| compound | symmetry | system | method | remark | result |
|---|---|---|---|---|---|
| Mg5CdSe6 | C2/m | - | GAM | doubtful: it includes the strain energy of another functional's geometry | formation energy -0.6 eV per atom |
| LaCrCl3F3 | Fmm2 | - | r2SCAN | doubtful: the cell and its end members may not have kept one structure | energy of mixing from LaCrF6 and LaCrCl6 in the Fm-3m structure -3.098 meV/atom |
| TaRh | P2/m | - | HSE06 | doubtful: it includes the strain energy of another functional's geometry | formation energy -0.6 eV per atom |
| MgIr2Sn2 | Pmmn | neutral Ir vacancy (8-fold site), 30-atom cell, from the pure elements | r2SCAN+SOC | doubtful: it includes the strain energy of another functional's geometry | formation energy 1.0 eV |
| Ga4Al3AsSb6 | P1 | neutral missing Ga atom (site 4 of 4), cell size N_atoms = 42 | AM05 | doubtful: the moment doesn't fit the electron count, so bands are partly filled on this k-mesh | computed gap between filled and empty levels 0.000 eV |
| Pd5AuAs | P4/mmm | In substituting for Pd (11-fold site), 1 in 20 | HSE06 | - | substitution energy -0.3 eV |
| BaRu2Ge2 | Fddd | - | HISS | - | density of states within about 0.4 eV of the Fermi level 0.171 states/eV per atom |
| Nb2CoSi2 | C2/m | - | SG4 | - | density of states within about 0.2 eV of the Fermi level 0.548 states/eV per atom |
| AgCuHgSiS4 | I-4 | (1 0 0) surface plane, film thickness 8.3 Å | r2SCAN | - | ionization energy 5.8 eV |
| Ti2NbGe2 | P4/mbm | (1 0 0) surface plane, film thickness 13.6 Å | PBEsol | - | surface energy 2.5 J/m² |
| Ir3Zn | P-6m2 | (11-20) surface plane, film thickness 6.8 Å | MVS | - | density of states within about 0.2 eV of the Fermi level 1.088 states/eV per atom |
| Mg2Hf2Zn3Cd | Fmmm | - | PET-OMat-S (machine-learned potential) | - | shear modulus (Hill average) 42.26 GPa; Young's modulus (Hill average) 107.7 GPa; highest zone-centre vibration of the computed cell 261.3 cm⁻¹; energy of mixing from MgHfZn2 and MgHfCd2 in the P4/mmm structure 22.36 meV/atom; Poisson's ratio (Hill average) 0.274; longitudinal speed of sound in a polycrystal 4.145 km/s |